Simulation summary

| crystal | system | theory | remark | activation barrier from the separately adsorbed reactants [eV] |
|---|---|---|---|---|
| the reaction cyclo[C(CCH)CHCH(O)CHCHCH]* + O* → cyclo[C(CC)CHCH(O)CHCHCH]* + OH* on Mo(111) | - | optB88-vdW//rev-vdW-DF2 | the same calculation in rev-vdW-DF2 missed its lab check | 1.10 |
| reaction Ru(chd)* + O* → Ru* + cyclo[CH(O)CH2CH2CHCHCH]* on Ru(0001) | chd: 1,3-cyclohexadiene | rev-vdW-DF2 | this method missed its lab check | 2.16 |
| reaction BCl* + H* → HCl* + B* on Rh(211) | - | RPBE//rev-vdW-DF2 | freeing the products takes more than this barrier; probably too high; only an estimate, as no saddle converged; a reactant or product has no intact minimum | 1.10 |
| reaction Ir(EtCp)(cod)* + O* → Ir(cyclo[C(CHCH3)CHCHCHCH])(cod)* + OH* on Ir(111) precovered with 5.0 O per nm² | 1.61 nm² cell, cod: 1,5-cyclooctadiene | optB88-vdW//rev-vdW-DF2 | the same calculation in rev-vdW-DF2 missed its lab check on clean surfaces' barriers | 1.05 |